With RPBE on r2SCAN geometries, we obtain for vacancy-mediated rhenium diffusion in Al3 Ru2 in I4/mmm, tetragonal (on the Ru sublattice, in a pair with one Ru vacancy) (remark: not checked against measurements) an Eb(solute–vacancy), with Eb > 0 for attraction of 0.28 eV.
Calculations on Si on C's site next to interstitial C in C in Fd-3m (charge +1, spin 1/2, about Cs symmetry, nucleus: C with 3 C at 1.40 to 1.49 Å and 1 Si at 1.78 Å, 2.12 Å from the atom with the most spin) with HSE06 yield a carbon-13 contact hyperfine coupling of 95.8 MHz, a ¹³C anisotropic hyperfine parameter b (A∥ = a + 2b) of 11.6 MHz, a Voronoi spin population of the atom of 0.094 electrons, a net s-electron spin within the atom's projector augmented-wave sphere of 0.014 electrons and a p contribution to the site's PAW-sphere spin magnetisation of 0.060 electrons.
With HSE06, we obtain for tungsten replacing aluminum (WAl) in Al3 As4 In1 in P-43m, cubic (ordered alloy) (remark: a charge may not be stable) a maximum stable charge state of 2 e.
Calculations on H at the Σ3 STGB (boundary plane (111), tilt axis [1-10]) in bcc W (interstitial solute, areal density 2.87 nm⁻²) with r2SCAN + Landauer transport (remark: this method missed its lab check on pure metals' clean boundaries; may not be converged) yield a ΔγGB (specific resistance change from the clean GB) of 0.070 fΩ m², a specific resistance (resistance × area) of 1.54 fΩ m², a mean electron reflection probability of 56.5 % and a Landauer conductance per unit area of 0.3676 ×10¹⁵ S/m².